First-principles data

With HSEsol, we obtain for ordered Sn0.5Ge0.5 (space group Pmna, No. 53) (+2% uniaxial strain along [010]) (remark: doubtful: the k-mesh, or the interpolation on it, may be too coarse) a N(E) within ~0.2 eV of EF of 0.035 states/eV per atom.
With PET-OMAD-S (machine-learned potential), we obtain for BaCd2N2 (space group P-3m1) an atomic volume of 17 Å³/atom.
With PBEsol, we obtain for RhCu7 (space group Fm-3m, No. 225) a softest optical mode frequency at q = 0 (negative if unstable) of 109.2 cm-1, a λep of 0.143 and an electron mean free path at 300 K of 17.47 nm.
Calculations on TiNbC2 (space group P-6m2, No. 187) with r2SCAN yield a N(E) within ~0.2 eV of EF of 0.269 states/eV per atom and an avg. Fermi velocity vF of 6.296 10⁵ m/s.
With MS-B86bl, we obtain for ScAlPAs (space group R3m, No. 160) (+0.5% biaxial strain in the (11-20) plane) an E_strain of 0.321 meV atom⁻¹ and an average in-plane normal stress (+ tensile, − compressive) of 0.554 GPa.
With HSE03, we obtain for Fr2AgGaF6 (space group Fm-3m, No. 225) (-1.5% biaxial strain in the (111) plane) an atomic volume of 18 Å³/atom.
With LDA, we obtain for YPd2Si2 (space group I4/mmm, No. 139) (on the lattice of ZrPd2Si2) a N(E) within ~0.2 eV of EF of 0.536 states/eV per atom.
With HSE06, we obtain for SiO2 (space group I-42d, No. 122) a calculated VBM–CBM gap of 7.7 eV. In the lab, SiO2 (phase not stated) shows a band gap of 9.0 eV (300 K).
With PBEsol, we obtain for CaLaNS (space group R3m, No. 160) (remark: doubtful) a directionally averaged hole effective mass (harmonic mean) of 2.184 mₑ.
Calculations on Ag2ZnSnS4 (space group I-42m, No. 121) (+0.5% biaxial strain in the (001) plane) with PBEsol yield a softest optical mode frequency at q = 0 (negative if unstable) of 44.42 cm-1.
With TM, we obtain for Ta4CoP (space group I422, No. 97) a calculated VBM–CBM gap of 0.0 eV.
With PBEsol+SOC, we obtain for Sc4Nb3VSi4 (space group I-42m) (remark: doubtful: it includes the strain energy of another functional's geometry) an energy of mixing ΔE_mix (reference states: ScNbSi and ScVSi, both in space group P4/nmm) of 6.540 meV atom⁻¹.